Simulation summary

trigonal Ga$_2$Zn$_2$GdSr (P-3m1) by DFT (PBEsol) → E$_{form}$ -0.51 eV per atom
monoclinic Mg$_2$Ca$_2$Si$_3$Ge$_3$ (Pm) by DFT-LDA (remark: doubtful: it includes the strain energy of another functional's geometry) → E$_{form}$ -0.21 eV per atom
rhombohedral MoHfC$_2$ (R3m) by DFT (PBEsol) → E$_{form}$ -0.53 eV per atom
orthorhombic Sc$_3$SeO$_2$ (Immm) by MACE-MPA-0 (machine-learned potential) → E$_{form}$ -2.33 eV per atom
orthorhombic Ti$_3$HfN$_2$ (Imma) by PET-MAD-S 1.6 (machine-learned potential) → E$_{form}$ -1.43 eV per atom
tetragonal CdKRbS$_2$ (I-4m2) by PBEsol+D3(BJ) (remark: doubtful: it includes the strain energy of another functional's geometry) → E$_{form}$ -0.81 eV per atom
MgTiCu4 (F-43m) by r2SCAN-L (remark: doubtful: it includes the strain energy of another functional's geometry) → E$_{form}$ -0.06 eV per atom
cubic CuAt (F-43m) by hybrid DFT (HSE06) → E$_{form}$ -0.48 eV per atom
Cd2Sn2AsBiSb2 (C2) by AM05 (remark: doubtful: it includes the strain energy of another functional's geometry) → E$_{form}$ 0.00 eV per atom
rhombohedral CuCa$_2$B (R3m) by hybrid DFT (HSE06) (remark: doubtful: it includes the strain energy of another functional's geometry) → E$_{form}$ 0.14 eV per atom
hexagonal LaY (P-6m2) by DFT (PBEsol) → E$_{form}$ 0.05 eV per atom
trigonal ScLi$_2$RbAs$_2$ (P-3m1) by SG4 → E$_{form}$ -0.77 eV per atom